Computed values

Sr2HfO4 (space group Pbam), (010) surface, 5.2 Å film by PBE0@PBE -> ionization potential (IP) 5.7 eV
MoS2, two-dimensional structure by DFT-HSE06 -> ionization potential (IP) 6.3 eV